Formula  Space group  Case  Theory  Remark  Result
Pd₂₅Nb₉Ge₂  Immm, No. 71  middle pair  r2SCAN  -  d_min(Ge–Ge) 3.922 Å
Cr2InCl6  P-31m  (10-11) surface, 12.7 Å film  r²SCAN+rVV10  -  D(E) averaged from about 0.2 eV below to about 0.2 eV above E_F 0.199 states/eV per atom; spin polarization P close to the Fermi level 100 %; largest local magnetic moment (spin contribution) 3.519 μB
Al₆InSb₇  R3m, No. 160  -  HSE06  -  calculated largest energy gap near the Fermi level 1.446 eV; calculated highest occupied to lowest unoccupied eigenvalue gap 1.446 eV
NbPt6Ga  P4/mmm  -  PBEsol  -  D(E) averaged from about 0.4 eV below to about 0.4 eV above E_F 0.458 states/eV per atom
Al₄IrRh  P4/mmm, No. 123  Ni-for-Rh substitution (NiRh), 1 in 4  MACE-MPA-0 (machine-learned potential)  -  energy of substitution 0.90 eV
TlAsTe₂  R3m, No. 160  neutral Te vacancy (VTe) (site 2 of 2), 28-atom cell, from the pure elements  PBEsol  -  energy of formation 1.78 eV
Fe5Si3  P63/mcm  Nb substituting for Fe (8-fold site), 1 in 20  HISS  -  D(E) averaged from about 0.4 eV below to about 0.4 eV above E_F 0.189 states/eV per atom; spin polarization P close to the Fermi level 3.19 %; net spin magnetization integrated over the cell 41.02 μB; largest local magnetic moment (spin contribution) 2.735 μB
Pb₃SSe₂  P2₁/m, No. 11  (010)-oriented surface, 8.5 Å film  WC  -  ionisation energy 4.56 eV
Si-III  -  substitutional Ga impurity (GaSi), 1 in 64  LDA  doubtful  net spin magnetization integrated over the cell 0.010 μB; largest local magnetic moment (spin contribution) 0.002 μB
Pd₂SrSi₂  I4/mmm, No. 139  (100)-oriented surface, 4.3 Å film  HSEsol  -  calculated bandgap energy 0.00 eV
SnPd₅Mg₆  Immm, No. 71  (001)-oriented surface, 13.3 Å film  r2SCAN  doubtful  D(E) averaged from about 0.2 eV below to about 0.2 eV above E_F 0.347 states/eV per atom
BaIn2Te4  P4/nbm  -  HSE06  -  volume 38.5 Å3/atom
MgLa2Y  I-4m2  neutral Mg-on-La antisite (site 2 of 2), 36-atom cell  HSE06  -  D(E) averaged from about 0.4 eV below to about 0.4 eV above E_F 1.204 states/eV per atom
InCuPd₂  P4/mmm, No. 123  Fe-for-Cu substitution (FeCu), 1 in 8  HSE12s  -  D(E) averaged from about 0.4 eV below to about 0.4 eV above E_F 0.220 states/eV per atom; spin polarization P close to the Fermi level 0.80 %; net spin magnetization integrated over the cell 3.826 μB; largest local magnetic moment (spin contribution) 3.744 μB
ZrSnTe4  Cmc21  -  GW (G₀W₀@r²SCAN)  -  calculated bandgap energy 0.61 eV
ordered CsAl₀.₅Ga₀.₅C₂O₆  P-1, No. 2  -  PBEsol  doubtful: it relaxed to a cell whose proportions differ from the given one's by over 8%  E_f -1.87 eV/atom